DFT results

Calculations on gaseous GeCl3(StBu) (name: (tert-butanethiolato)trichlorogermane) with ωB97M-V//ωB97X-D3(BJ) yield a Cl 3p AO contribution to the excess-electron MO (optimized anion) of 41 %, a Ge 4s AO contribution to the excess-electron MO (optimized anion) of 28 %, a Ge 4p AO contribution to the excess-electron MO (optimized anion) of 15 %, a S 3p AO contribution to the excess-electron MO (optimized anion) of 11 % and an RMS orbital radius of the additional electron in the relaxed negative ion of 2.3 Å.

With LAK on r²SCAN geometries, we obtain for Si3Ge (P-4m2) with B on 0.694% of the Si sites (2.5×10²⁰ cm⁻³) (ordered alloy, periodic array of neutral dopants, site beside 4 Si, at the undoped r2SCAN lattice, site symmetry -42m, no spin-orbit coupling) (remark: the same calculation in HSE06 missed its lab check; another form is close in energy, and other methods may prefer it) a computed host band gap change from the same number of free holes alone (jellium countercharge, no dopant atoms) of 0.005 eV, an optical effective mass m*$_{opt}$ of the dopant-free host with as many holes and a uniform neutralizing background of 0.331 m₀ and a ħω_p (unscreened, undoped host with jellium background, equal hole density) of 1.02 eV.

Calculations on the reaction MoF6* + AlH3* → MoF5* + AlH3F* on Mo(110) with r²SCAN+rVV10//rev-vdW-DF2 (remark: the same calculation in rev-vdW-DF2 missed its lab check; an adsorbed state has a lower form, perhaps behind a barrier; only an estimate, as no saddle converged; a reactant or product has no intact minimum; further bonds break past the saddle) yield a transition-state energy relative to the separately adsorbed reactants of 1.38 eV.

With HSE06, we obtain for interstitial Ga in diamond-cubic Ge (space group Fd-3m) (in the lowest form on its migration path) (remark: the same calculation in r2SCAN missed its lab check) a diagonal component of the isotropic elastic dipole tensor, P$_{11}$ = P$_{22}$ = P$_{33}$ (charge state +1, E$_F$ at VBM, positive for lattice expansion) of 10.1 eV.

Calculations on the gas-phase reaction NbF4(SH) → NbF4 + SH with r²SCAN-D4//PBE0-D3(BJ) (remark: not checked against measurements) yield a bond dissociation enthalpy (BDE) at 298 K of 288.2 kJ mol⁻¹.

With DD-r²SCAN, we obtain for Sn at the Ti position in anatase TiO$_2$ (space group No. 141) (in its lowest form at each charge) (remark: not checked against measurements) a lowest principal elastic dipole moment at charge 0 (positive sign: defect expands the lattice) of 9.0 eV, an intermediate eigenvalue of the elastic dipole tensor in charge state 0 (positive for lattice expansion) of 9.1 eV and a largest eigenvalue of the defect force-dipole tensor at charge 0 (positive when the defect expands the lattice) of 9.1 eV.

With r²SCAN with semicore states, we obtain for an O atom (bonded to 1 In, 1 Ga and 2 Zn at 1.89 to 2.14 Å) in a-In–Ga–Zn–O with cation ratio In:Ga:Zn = 2:1:1 (defect-free, quenched sample 7) (remark: such values missed their lab check; a learned potential made the glass) a ¹⁷O quadrupolar coupling constant C_Q of 3.28 MHz.

Calculations on cyclo[C(C(CH$_2$)(CH$_3$))CHCHC(CH$_3$)CHCH]* on Ru(10$\bar{1}$1) with rev-vdW-DF2 (remark: this method missed its lab check on binding energies) yield a harmonic Gibbs free energy of adsorption at 10 Pa and 200 °C of -2.66 eV, a harmonic Gibbs free energy of adsorption at 10 Pa and 300 °C of -2.33 eV and a harmonic Gibbs free energy of adsorption at 10 Pa and 400 °C of -2.00 eV.

With DD-r²SCAN, we obtain for interstitial F in InGaZnO4 (space group P2/m) (with its cations ordered, net spin 1 μB at charge 0 and 0 μB at charge -1) a (0/-1) thermodynamic transition level above the valence band edge of 1.55 eV and a (0/-1) thermodynamic transition level below the conduction band edge of 2.54 eV.

Calculations on gaseous Ir(thd)(CO) (name: carbonyl(2,2,6,6-tetramethyl-3,5-heptanedionato)iridium) with ωB97M-V without VV10//ωB97X-D3(BJ) yield a dipole moment of 4.32 D.

Calculations on La- and Nb-codoped o-HfO$_2$ (Pca2₁), La at 3.12% and Nb at 3.12% of the cation sublattice (stress-free, one quasi-random Hf30LaNbO64 cell, uniform polarization reversal through the tetragonal structure) with r2SCAN (remark: the same calculation in r2SCAN+rVV10 missed its lab check; real films switch at far lower fields) yield an intrinsic coercive field from the maximum slope of the switching path, forward of 18.6 MV/cm and an intrinsic coercive field from max. dE/dP along the path, backward switching of 14.7 MV/cm.

Calculations on a substitutional B dopant paired with a substitutional S dopant in diamond cubic Si (space group No. 227) (charge 0, spin 1/2, about C3v symmetry, nucleus: Si with 4 Si at 2.35 to 2.36 Å, 3.41 Å from the atom with the most spin, mean of 3 alike) with HSE06 (remark: probably depends on the cell's size; the isotropic part lacks core polarization) yield a ²⁹Si A-tensor principal component of least magnitude of -33.0 MHz, a ²⁹Si principal hyperfine coupling constant (intermediate in magnitude) of -35.1 MHz and a largest-magnitude principal value of the ²⁹Si hyperfine tensor of -39.4 MHz.

Calculations on the reaction OH* + imidazole → N2C3H3* + H2O on a-HfO$_2$ with a surface OH coverage of 6.7 per nm² (1.19 nm² cell) with optB88-vdW//r²SCAN+rVV10 (remark: r2SCAN+rVV10 missed its lab check on barriers; one patch of a glass that a learned potential made) yield a reaction barrier from the adsorbed state of 0.77 eV and an E$_{TS}$ − E(separated reactants) of -0.76 eV.

With r²SCAN with HSE06 band edges, we obtain for N at an interstitial site in baddeleyite (ZrO$_2$) (in the growth that favours it most, with chemical potentials relative to the elements of -1.03 eV for N) (remark: a lower state may be missing; not checked against measurements) a defect formation energy with E$_F$ halfway between the VBM and CBM of 5.36 eV.

Calculations on acetylacetone (enol) adsorbed on amorphous Si$_3$N$_4$, surface groups: 4.3 NH$_2$/nm² + 4.3 NH/nm² (1.16 nm² cell) with rev-vdW-DF2//r²SCAN+rVV10 (remark: not checked against measurements; one patch of a glass that a learned potential made; the slab has a lower form) yield an energy change on adsorption of the intact molecule (negative if bound) of -0.67 eV.

Calculations on polar orthorhombic ZrO$_2$ (space group 29) with a cation-site Ge fraction of 6.25% (clamped to the polar phase's (001) plane at +2% biaxial strain, in its own lowest orientation, one quasi-random Zr30Ge2O64 cell) with HSE06 on r²SCAN+rVV10 geometries (remark: not checked against measurements) yield an offset of the highest occupied level from that of the polar Pca2_1 film, aligned at the anions of -0.02 eV and a conduction band edge relative to that of the polar Pca21 film, with levels aligned at the anions of -0.04 eV.

Calculations on O-site vacancy in amorphous quaternary In–Ga–Zn–O, In:Ga:Zn = 3:1:1 (mean over samples) with r²SCAN + transition-state theory (remark: a learned potential made the glass; not checked against measurements) yield a log10 of the defect diffusion coefficient in cm²/s at 100 °C, with the Fermi level at the CBM and trapping at charge 0 of -18.5, a log10 of the defect diffusion coefficient in cm²/s at 200 °C, with the Fermi level at the CBM and trapping at charge 0 of -15.0, a log10 of the defect diffusion coefficient in cm²/s at 300 °C, with the Fermi level at the CBM and trapping at charge 0 of -12.7 and a log10 of the defect diffusion coefficient in cm²/s at 400 °C, with the Fermi level at the CBM and trapping at charge 0 of -11.1.

With transition-state theory on optB88-vdW//r²SCAN+rVV10, we obtain for RuO4 adsorbed on a full inhibitor layer of butyltrihydroxysilane (bound by Si(nBu)(OH)3 + H* → SiC4H11O2* + H2O; 2.8 per nm²) on a-SiO$_2$ with a surface OH coverage of 4.1 per nm² (1.45 nm² cell, gas at 10 Pa) (remark: not checked against measurements; one patch of a glass that a learned potential made; the slab has a lower form; with estimated vibrations) a log10 θ$_{eq}$ of the intact molecule at 250 °C, neglecting reactions of -7.4.

With r²SCAN-D4//ωB97X-D3(BJ), we obtain for the gas-phase dissociative electron attachment e⁻ + Mo(NtBu)2Cl → Mo(NtBu)Cl + NtBu⁻ (remark: not checked against measurements) a thermochemical reaction threshold ΔE(0 K) of 4.13 eV.

With B3LYP-D4/C-PCM, we obtain for transition state 3 for aqueous-phase rupture of the Si–N bond by HCl in a SiF$_3$-NHSiH$_3$ cluster representing silicon nitride (3 further explicit waters, etchant at 1 mol/L, its parts already together, associative path; at this point: Si-Cl forms and Si-N breaks) a Si(central)–N(leaving) bond length of 4.079 Å, an imaginary frequency (absolute value) of 76 cm-1, a forming Si–Cl bond distance of 2.799 Å and an angle of the bond being formed to the leaving-group bond of 57 deg.

Calculations on outward diffusion of O at the Ir(111) surface (the most weakly bound atom of an adsorbed layer of 10.3 O atoms/nm² (6 per cell), with the others left on the surface, from its most stable site up to 2.15 Å deep to that on the surface) with RPBE + harmonic transition-state theory on rescaled rev-vdW-DF2 geometries and vibrations (remark: not checked against measurements; the saddle leads to a state with a displaced host atom) yield a rate constant at 200 °C expressed as log₁₀(k/s⁻¹) of 11.3, a rate constant at 300 °C expressed as log₁₀(k/s⁻¹) of 11.6 and a rate constant at 400 °C expressed as log₁₀(k/s⁻¹) of 11.9.

With rev-vdW-DF2, we obtain for Pt_4/h-BN monolayer (lowest form found, unreacted with the surface) (remark: the same calculation in r2SCAN+rVV10 missed its lab check; a much lower form may have been missed; the program warned about an electronic state) an average binding energy per atom of the supported cluster, free-atom reference (positive = bound) of 3.41 eV.

Calculations on single Pt atom on S-deficient freestanding monolayer 1H-NbS$_2$, one S atom removed from the top surface (at the transition state for passing through) with rev-vdW-DF2 yield an E$_{def}$ of the sheet of 3.20 eV.

With DD-PBE0 on r²SCAN geometries, we obtain for interstitial Al in amorphous SiBCN containing 8% H (charge +3, Fermi level at mid-gap, mean over cells' lowest sites) (remark: not checked against measurements; the glass is a bond-switching model; the guest binds to a flaw of the glass in some cells; the glass settled further in some cells) a solution energy relative to a free Al atom of -3.43 eV.

With r2SCAN, we obtain for polar orthorhombic (space group No. 29) Hf$_{0.5}$Zr$_{0.5}$O$_2$ co-substituted with Al (3.12% of cation sites) and Ga (3.12% of cation sites) plus compensating O-site vacancies (1.56% of O sites) (stress-free, one quasi-random Hf15Zr15AlGaO63 cell) (remark: not checked against measurements) a cell length a of 5.263 Å, a lattice parameter b of 5.034 Å and a lattice constant c of 5.070 Å.

Calculations on the aqueous conversion of [Ga(C2H7NO)(H2O)4]³⁺ (octahedral, singlet, ligand bound by 1 alcohol OH and 1 amine N, protonated at coordinated alcohol O) to [Ga(C2H8NO)(OH)(H2O)4]³⁺ (octahedral, singlet, ligand bound by 1 alcohol OH, protonated at amine N and coordinated alcohol O) (balanced by liquid water; ligand, in any protonation state: ethanolamine) with ωB97M-V/SMD//B3LYP-D4 with 12 explicit outer waters and a learned potential's vibrations (remark: not checked against measurements; unsure by about 10 kJ/mol) yield a standard Gibbs energy change (ΔG°, 25 °C) of 24.0 kJ mol⁻¹.

Calculations on the reaction NH* → H* + N* on N-terminated ε-TaN(10-11) with optB88-vdW//rev-vdW-DF2 (remark: not checked against measurements) yield a ΔE$_{rxn}$ (species adsorbed separately) of -0.07 eV.

Calculations on Co(acac)2 adsorbed on Si-terminated CoSi2(111) (acac: acetylacetonate) with rev-vdW-DF2 (remark: this method missed its lab check) yield a ΔE$_{ads}$ (negative for stable adsorption) of -1.98 eV and a formation energy taking Co(s), CH$_4$(g), H$_2$O(g) and H$_2$(g) as the reference states of 9.40 eV.

With r2SCAN, we obtain for an In atom (neighbours O at 2.01, 2.05, 2.10 and 2.18 Å; nearest metal In at 3.25 Å; 2.27 Å from the defect) at an O vacancy (charge +1; the missing O was bonded to 4 In; nearest metals In at 2.2 Å, In at 2.3 Å, In at 2.3 Å, In at 2.4 Å and In at 3.6 Å) in amorphous oxide of In and Ga in the atomic ratio 3:1 (remark: a learned potential made the glass; it may ionize in a larger cell; this form is never the stable one in HSE06) a s-orbital spin population in the atom's PAW sphere of 0.015 electrons, a n$_p$↑ − n$_p$↓ within the atomic PAW sphere of 0.012 electrons and a net spin of d character in the atom's projector augmented-wave sphere of 0.007 electrons.

Calculations on the (30-31) twin boundary in WC-type WC with LAK + Landauer transport (remark: the same calculation in r2SCAN missed its lab check on pure metals' clean boundaries) yield a RA of 27.3 fΩ m², an electron reflection coefficient R (mean) of 84.9 % and a Landauer conductance per unit area of 0.03110 ×10¹⁵ S/m².

Calculations on the reaction RhO(chd)* → Rh(chd)* + O* on Rh(211) (chd: 1,3-cyclohexadiene) with RPBE//rev-vdW-DF2 (remark: this method puts whole depositions too far uphill) yield a ΔE$_{rxn}$ (species adsorbed separately) of -0.47 eV.

With unimolecular rate theory on ωB97M-V//PBE0-D3(BJ), we obtain for gaseous TaCl4 (10 Pa in 100 Pa of N2) (remark: this method missed its lab check on main-group rates; spin-contaminated; a ground state's spin is unsure) a lg(k$_{upper}$ / s⁻¹) at 100 °C, one-step unimolecular decomposition, sum over channels of -42.0, a lg(k$_{upper}$ / s⁻¹) at 200 °C, one-step unimolecular decomposition, sum over channels of -29.7, a lg(k$_{upper}$ / s⁻¹) at 300 °C, one-step unimolecular decomposition, sum over channels of -21.8 and a lg(k$_{upper}$ / s⁻¹) at 400 °C, one-step unimolecular decomposition, sum over channels of -16.3.